Simulation summary

[r2SCAN+rVV10] SrTa3Se6 [P63/mcm] (remark: metallic, and in good metals electrons carry most of the heat): bulk over shear modulus = 1.64, longitudinal sound speed = 3.85 km/s, transverse sound speed = 2.23 km/s, mean sound speed = 2.48 km/s, Debye temperature = 254 K, minimum lattice thermal conductivity = 0.55 W/(m K)
[r2SCAN+rVV10] InSiSe [R-3m]: bulk over shear modulus = 1.68, longitudinal sound speed = 3.76 km/s, transverse sound speed = 2.17 km/s, mean sound speed = 2.41 km/s, Debye temperature = 241 K, minimum lattice thermal conductivity = 0.51 W/(m K)